Calculated properties

crystal & space group & case & theory & remark & result \\
\hline
LaYAl2O6 & R32 & under biaxial strain of +1% in the (0001) plane, other dimensions fixed & MACE-MPA-0 (machine-learned potential) & - & energy relative to the unstrained cell 3.244 meV/atom; mean in-plane stress, positive in tension 4.711 GPa \\
Pd2TeSeS2 & - & freestanding sheet, +1% equibiaxial in-plane strain & DFT-PBEsol & doubtful: it includes the strain energy of another functional's geometry & energy relative to the unstrained cell 6.591 meV/atom \\
zirconium(IV) bromide & P2/c & (001) biaxial strain, ε = +1.5% & r2SCAN+D3(BJ) & - & energy relative to the unstrained cell 0.745 meV/atom; mean in-plane stress, positive in tension 0.282 GPa \\
InGa5P6 & Cm & strained +1.2% in shear between [100] and [001] & MACE-MPA-0+D3(BJ) (machine-learned potential) & - & energy relative to the unstrained cell 0.335 meV/atom; shear stress 0.418 GPa \\
W3MoO12 & I4mm & +0.8% uniaxial deformation along [001] & DFT (r2SCAN) & - & energy relative to the unstrained cell 0.261 meV/atom; uniaxial stress, positive in tension 0.987 GPa \\
PbB2GeO6 & R-3 & (0001) biaxial strain, ε = -1.5% & DFT-PBE & - & energy relative to the unstrained cell 4.356 meV/atom; mean in-plane stress, positive in tension -3.886 GPa \\
MoCoCu2 & Amm2 & +3% uniaxial deformation along [100] & SevenNet-0 (machine-learned potential) & - & energy relative to the unstrained cell 6.457 meV/atom; uniaxial stress, positive in tension 5.346 GPa \\
PtS & P42/mmc & +1.5% biaxial strain in the (100) plane & GFN1-xTB (tight binding) & - & energy relative to the unstrained cell 3.563 meV/atom; mean in-plane stress, positive in tension 2.007 GPa \\
ZrPtS4 & P2/m & (100) biaxial strain, ε = -3% & DFT (LDA) & - & energy relative to the unstrained cell 17.46 meV/atom; mean in-plane stress, positive in tension -5.144 GPa \\
Zr2Ni8AgGa & R3m & under biaxial strain of -3% in the (0001) plane, other dimensions fixed & SevenNet-l3i5 (machine-learned potential) & - & energy relative to the unstrained cell 35.82 meV/atom; mean in-plane stress, positive in tension -15.80 GPa \\
Sr2TiMnO6 & Fm-3m & (001) biaxial strain, ε = +1.2% & MACE-MPA-0 (machine-learned potential) & - & energy relative to the unstrained cell 2.811 meV/atom; mean in-plane stress, positive in tension 3.110 GPa \\
Ni3Fe & I4/mmm & -0.75% uniaxial deformation along [110] & MACE-MPA-0 (machine-learned potential) & - & energy relative to the unstrained cell 0.558 meV/atom; uniaxial stress, positive in tension -2.165 GPa \\
Ga4B3P7 & Cm & +1.5% uniaxial strain along [001] & PET-OMAD-S (machine-learned potential) & - & energy relative to the unstrained cell 2.392 meV/atom; uniaxial stress, positive in tension 3.188 GPa \\
Al4As3Sb & Pmm2 & (100) biaxial strain, ε = -0.8% & DFT-PBEsol & - & energy relative to the unstrained cell 1.348 meV/atom; mean in-plane stress, positive in tension -1.101 GPa \\
Hf2ZrS2Se4 & - & freestanding sheet, -1% equibiaxial in-plane strain & DFT-PBE & - & energy relative to the unstrained cell 2.167 meV/atom; mean in-plane stress, positive in tension -0.878 N/m \\
zinc-blende ZnS & F-43m & strained +1.2% in shear between [001] and [110] & PBE+D4 & - & energy relative to the unstrained cell 0.448 meV/atom; shear stress 0.629 GPa \\
Cd3Zn3S5Se & Cm & (001) biaxial strain, ε = +0.5% & PET-OMAD-S (machine-learned potential) & - & energy relative to the unstrained cell 0.377 meV/atom; mean in-plane stress, positive in tension 0.520 GPa \\
Ba2ZrTiO6 & P4/mmm & -4.5% biaxial strain in the (001) plane, other dimensions held & PET-OMat-S (machine-learned potential) & - & energy relative to the unstrained cell 76.90 meV/atom; mean in-plane stress, positive in tension -21.88 GPa \\
antifluorite diberyllium carbide & - & (110) biaxial strain, ε = +1.6% & SevenNet-l3i5 (machine-learned potential) & - & energy relative to the unstrained cell 5.610 meV/atom; mean in-plane stress, positive in tension 8.214 GPa \\
NbW6 & Fmmm & +1% uniaxial strain along [001] & GFN1-xTB (tight binding) & - & energy relative to the unstrained cell 2.076 meV/atom; uniaxial stress, positive in tension 3.635 GPa \\
Ti2Mo9Cu & C2/m & strained +2.25% in shear between [100] and [001] & EAM (force field) & - & energy relative to the unstrained cell 2.559 meV/atom; shear stress 2.311 GPa \\
MgCu2Se2 & P-4m2 & +1% uniaxial strain along [100] & DFT-PBEsol & - & energy relative to the unstrained cell 0.396 meV/atom; uniaxial stress, positive in tension 0.678 GPa \\
Y2Sc2GaN5 & R3m & (0001) biaxial strain, ε = -2% & SevenNet-l3i5 (machine-learned potential) & - & energy relative to the unstrained cell 12.13 meV/atom; mean in-plane stress, positive in tension -7.907 GPa \\
L12 NiAu3 & Pm-3m & +1.5% uniaxial deformation along [110] & MACE-MPA-0 (machine-learned potential) & - & energy relative to the unstrained cell 1.004 meV/atom; uniaxial stress, positive in tension 1.241 GPa \\